First-principles data

According to r2SCAN+rVV10, Sr+Ti co-substituted AlN in the zinc blende structure (cation site fractions: Sr 8.33%, Ti 8.33%) (unstressed, disorder represented by a single Al<sub>40</sub>Sr<sub>4</sub>Ti<sub>4</sub>N<sub>48</sub> quasirandom cell) has a volume per cation site of 22.37 Å³.

At the r2SCAN+rVV10 level, Hf<sub>0.5</sub>Zr<sub>0.5</sub>O<sub>2</sub>:Ba (Pca2₁, 3.12% cation-site substitution, 1.56% of O sites vacant for charge balance) ((111) epitaxial film, biaxial strain of +1%, alloy modelled by one Zr<sub>16</sub>Hf<sub>15</sub>BaO<sub>63</sub> SQS, spatially uniform switching where the spacer layers turn polar and the polar layers turn into spacers) (remark: the band's highest image may be no saddle; another path to the same state is lower) shows a volume per cation site (at the transition state) of 35.66 Å³ and a calculated band gap (at the transition state) of 4.4 eV.